At the HSE level, orthorhombic Ba1 In2 Ir1 (space group Cmcm, No. 63) shows a density of states within about 0.2 eV of the Fermi energy of 0.422 states/eV per atom. At the r2SCAN+D4 level, hexagonal Ag2 Ca1 In1 (space group P6₃/mmc, No. 194) shows a density of states within about 0.2 eV of the Fermi energy of 0.401 states/eV per atom. According to r²SCAN, cubic Co1 Ga1 Mn1 Ru1 (space group F-43m, No. 216) has a density of states within about 0.2 eV of the Fermi energy of 1.005 states/eV per atom, a Fermi velocity averaged over the Fermi surface of 1.456 10⁵ m/s, a spin polarisation in the vicinity of the Fermi level of 77.05 % and a highest spin magnetic moment among all atomic sites of 3.033 μB. According to HSE, the (001) facet of monoclinic Au1 Pt4 Sn1 (space group P2₁/m, No. 11) (13.8 Å slab) has a density of states within about 0.2 eV of the Fermi energy of 0.514 states/eV per atom. According to mBEEF, the (010) facet of orthorhombic Al1 In2 N2 P1 (space group Imm2, No. 44) (5.0 Å slab) has a density of states within about 0.2 eV of the Fermi energy of 0.194 states/eV per atom. At the GGA-PBEsol level, the (001) facet of tetragonal Cr2 W1 (space group I4/mmm, No. 139) (13.2 Å slab) shows a density of states within about 0.2 eV of the Fermi energy of 0.830 states/eV per atom, a spin polarisation in the vicinity of the Fermi level of 11.30 % and a highest spin magnetic moment among all atomic sites of 2.029 μB. At the r²SCAN level, the (001) surface of MgY6Ru5 (space group Immm) (21.6 Å film) shows a density of states within about 0.2 eV of the Fermi energy of 0.704 states/eV per atom. At the GGA-PBEsol level, the (10-10) facet of hexagonal Fe3 Si1 V2 (space group P6₃/mmc, No. 194) (12.0 Å slab) (remark: doubtful) shows a density of states within about 0.2 eV of the Fermi energy of 1.274 states/eV per atom, a spin polarisation in the vicinity of the Fermi level of -6.56 % and a highest spin magnetic moment among all atomic sites of 2.596 μB. According to v2-sregTM, tetragonal Ge1 La1 P1 Pd1 (space group P4/nmm, No. 129) has a density of states within about 0.2 eV of the Fermi energy of 0.498 states/eV per atom. According to GGA-PBEsol, the (110) facet of tetragonal Ca1 La1 S2 (space group P4/mmm, No. 123) (8.6 Å slab) (remark: doubtful) has a density of states within about 0.2 eV of the Fermi energy of 0.327 states/eV per atom. According to LDA (VWN), the (110) facet of cubic Ag1 In1 Ir1 Mg1 (space group F-43m, No. 216) (9.1 Å slab) has a density of states within about 0.2 eV of the Fermi energy of 0.394 states/eV per atom. According to MVS, the (100) facet of monoclinic Mo1 Ta5 (space group C2/m, No. 12) (19.6 Å slab) has a density of states within about 0.2 eV of the Fermi energy of 0.793 states/eV per atom. According to BEEF-vdW, the (101) facet of tetragonal Ir1 Ni1 Sn4 (space group P4/mmm, No. 123) (7.2 Å slab) (remark: doubtful) has a density of states within about 0.2 eV of the Fermi energy of 0.416 states/eV per atom. At the r2SCAN+SOC level, the (110) surface of La5P4S (space group I4/mmm) (11.9 Å film) shows a density of states within about 0.2 eV of the Fermi energy of 0.226 states/eV per atom. At the TM level, the (110) facet of tetragonal Au3 Pt1 (space group P4/mmm, No. 123) (8.1 Å slab) shows a density of states within about 0.2 eV of the Fermi energy of 0.423 states/eV per atom. At the vdW-DF2 level, the (11-20) facet of trigonal Al2 Co1 Cu1 Ni1 (space group P3m1, No. 156) (3.9 Å slab) shows a density of states within about 0.2 eV of the Fermi energy of 0.812 states/eV per atom. At the DFT-LDA level, the (10-10) facet of rhombohedral Ca1 Cu2 Si1 (space group R-3m, No. 166) (7.1 Å slab) shows a density of states within about 0.2 eV of the Fermi energy of 0.321 states/eV per atom. According to r2SCAN+D3(BJ), hexagonal As1 N2 S1 Zr4 (space group P-6m2, No. 187) has a density of states within about 0.2 eV of the Fermi energy of 0.374 states/eV per atom. According to GGA-PBEsol, the (11-20) facet of trigonal Co2 Ni1 Si5 Ta1 (space group P3m1, No. 156) (3.8 Å slab) (remark: doubtful) has a density of states within about 0.2 eV of the Fermi energy of 0.487 states/eV per atom. At the optB86b-vdW level, a (111) film of Fr2WBr6 (about 12 Å thick (on the ordered crystal's own axes)) shows a density of states within about 0.2 eV of the Fermi energy of 1.394 states/eV per atom. At the GGA-PBEsol level, the (100) facet of monoclinic Au5 Ni1 (space group C2/m, No. 12) (8.7 Å slab) shows a density of states within about 0.2 eV of the Fermi energy of 0.591 states/eV per atom. According to DFT-LDA, the (001) facet of orthorhombic In1 Sn1 (space group Pmmn, No. 59) (6.7 Å slab) has a density of states within about 0.2 eV of the Fermi energy of 0.390 states/eV per atom. At the GGA-PBEsol level, the (100) facet of tetragonal Bi1 La2 N1 (space group P4/nmm, No. 129) (11.9 Å slab) shows a density of states within about 0.2 eV of the Fermi energy of 0.225 states/eV per atom. At the HSE12s level, the (110) facet of tetragonal Pd1 Ti5 (space group P4/mmm, No. 123) (8.2 Å slab) shows a density of states within about 0.2 eV of the Fermi energy of 0.703 states/eV per atom. At the r2SCAN+rVV10 level, the (0001) facet of trigonal Co2 Ni1 Pt3 (space group P-3m1, No. 164) (19.3 Å slab) shows a density of states within about 0.2 eV of the Fermi energy of 0.865 states/eV per atom, a spin polarisation in the vicinity of the Fermi level of -63.93 % and a highest spin magnetic moment among all atomic sites of 2.145 μB. According to BLYP, a (010) film of Ti5TaCo6 (about 12 Å thick ({110} on the underlying cubic axes), with Ir for the outermost Co) has a density of states within about 0.2 eV of the Fermi energy of 1.010 states/eV per atom, a spin polarisation in the vicinity of the Fermi level of 17.72 % and a highest spin magnetic moment among all atomic sites of 0.617 μB. At the HSE level, tetragonal Ru5 Sn1 Ti4 (space group P4/mmm, No. 123) shows a density of states within about 0.2 eV of the Fermi energy of 0.115 states/eV per atom. At the DFT-LDA level, the (110) surface of AgZn4 (space group I4/m) (4.3 Å film) (remark: doubtful) shows a density of states within about 0.2 eV of the Fermi energy of 0.392 states/eV per atom. At the r2SCAN+rVV10 level, the (10-11) surface of V6Fe7 (space group R-3m) (7.8 Å film) (remark: doubtful) shows a density of states within about 0.2 eV of the Fermi energy of 0.811 states/eV per atom, a spin polarisation in the vicinity of the Fermi level of -6.26 % and a highest spin magnetic moment among all atomic sites of 3.221 μB. According to r²SCAN, AlB2-type molybdenum diboride has a density of states within about 0.2 eV of the Fermi energy of 0.478 states/eV per atom and a Fermi velocity averaged over the Fermi surface of 6.657 10⁵ m/s. According to BEEF-vdW, the (110) facet of tetragonal Cu2 Ti3 (space group I4/mmm, No. 139) (8.7 Å slab) has a density of states within about 0.2 eV of the Fermi energy of 1.053 states/eV per atom. According to r²SCAN, a (0001)-cut slab of Al1 Si1 Ta1 (thickness ≈ 11 Å) has a density of states within about 0.2 eV of the Fermi energy of 0.454 states/eV per atom.